GGA-PBEsol gives Ag_Mg in Mg2Sc3Cu (P4/mmm) (substitution level 1/8) an average DOS within approximately ±0.4 eV of the Fermi level of 1.026 states/eV per atom. GGA-PBEsol gives Zr_Fe× in Zr2Fe3Ge (P6_3/mmc) (36-atom supercell) an average DOS within approximately ±0.4 eV of the Fermi level of 0.730 states/eV per atom, a DOS spin polarization near E_F of -8.56 %, a total magnetic moment per cell of 20.65 μ_B and a maximum spin magnetic moment on a single atom of 1.641 μ_B. r²SCAN predicts that Zr2Pd4ZnAl (P-3m1) has an average DOS within approximately ±0.4 eV of the Fermi level of 0.551 states/eV per atom. optPBE-vdW predicts that V_Pd× (4-fold site) in YPd3Al2 (P6_3/mmc) (36-atom supercell) has an average DOS within approximately ±0.4 eV of the Fermi level of 0.480 states/eV per atom. GGA-PBEsol gives Cr substituting for Mg in AlB2-type MgB2 (P6/mmm) (1 in 8) an average DOS within approximately ±0.4 eV of the Fermi level of 0.246 states/eV per atom, a DOS spin polarization near E_F of -0.61 %, a total magnetic moment per cell of 2.424 μ_B and a maximum spin magnetic moment on a single atom of 2.032 μ_B. HSE12 gives Au_Ag× (site 7 of 8) in AuAg8In3 (P3m1) (48-atom supercell) (remark: doubtful) an average DOS within approximately ±0.4 eV of the Fermi level of 0.185 states/eV per atom. HSE06 gives V_Mo× in Mo4Cr (I4/m) (25-atom supercell) an average DOS within approximately ±0.4 eV of the Fermi level of 0.500 states/eV per atom. WC predicts that TiTaAl4 (Cmcm) has an average DOS within approximately ±0.4 eV of the Fermi level of 0.451 states/eV per atom. HSE06 gives V_Pd× (site 2 of 2) in CaYPd6 (P-6m2) (24-atom supercell) an average DOS within approximately ±0.4 eV of the Fermi level of 0.276 states/eV per atom. GGA-PBEsol gives GeSi3C3Sn (P1) an average DOS within approximately ±0.4 eV of the Fermi level of 0.176 states/eV per atom. vdW-DF gives a neutral Hf vacancy in Ti2Al2Hf2C5 (R-3m) (33-atom cell) (remark: doubtful: the average over energy may be far from the value at the Fermi level itself, and can even change the other way) an average DOS within approximately ±0.4 eV of the Fermi level of 0.208 states/eV per atom. HSE06+D3(BJ) gives P_Se (site 2 of 2) in Zr3S3Se2Te (P3m1) (with 25% phosphorus) an average DOS within approximately ±0.4 eV of the Fermi level of 0.153 states/eV per atom. GGA-PBEsol gives Pb substituting for In in Mg2RuIn (P63/mmc) (1 in 8) an average DOS within approximately ±0.4 eV of the Fermi level of 0.552 states/eV per atom. r²SCAN gives Li_Ag in LaAu4AgGa2 (R-3m) (substitution level 1/4) (remark: doubtful) an average DOS within approximately ±0.4 eV of the Fermi level of 0.332 states/eV per atom. r²SCAN gives Si_Nb in bcc Nb (substitution level 1/32) an average DOS within approximately ±0.4 eV of the Fermi level of 1.239 states/eV per atom. r²SCAN predicts that a neutral Pt interstitial in Sr2RhPt3Si4 (P-4m2) (30-atom cell) has an average DOS within approximately ±0.4 eV of the Fermi level of 0.429 states/eV per atom. GGA-PBEsol predicts that Si_Pt in PtIn2 (Fm-3m) (with 25% silicon) has an average DOS within approximately ±0.4 eV of the Fermi level of 0.302 states/eV per atom. HISS gives Ge_Al in cubic antiperovskite La3AlN (substitution level 1/8) an average DOS within approximately ±0.4 eV of the Fermi level of 0.387 states/eV per atom. vdW-DF3-opt2 gives Ba2CuO3 (Immm) an average DOS within approximately ±0.4 eV of the Fermi level of 0.127 states/eV per atom. LDA predicts that Sr4Pt2Cd6Al5Ga3 (Fmm2) has an average DOS within approximately ±0.4 eV of the Fermi level of 0.444 states/eV per atom. BEEF-vdW gives Ag3CuCo2Sn2 (R-3m) an average DOS within approximately ±0.4 eV of the Fermi level of 0.595 states/eV per atom. HSEsol predicts that v_Ga× in V6IrGa (Pm-3) (32-atom supercell) has an average DOS within approximately ±0.4 eV of the Fermi level of 0.680 states/eV per atom. GGA-PBEsol predicts that Cl_O (6-fold site) in LTO La2CuO4 (substitution level 1/16) has an average DOS within approximately ±0.4 eV of the Fermi level of 0.140 states/eV per atom. r2SCAN+rVV10 gives Co7ReFe8 (I4/mmm) (small pair separation) an average DOS within approximately ±0.4 eV of the Fermi level of 0.451 states/eV per atom, a DOS spin polarization near E_F of -25.64 %, a total magnetic moment per cell of 73.56 μ_B and a maximum spin magnetic moment on a single atom of 3.151 μ_B.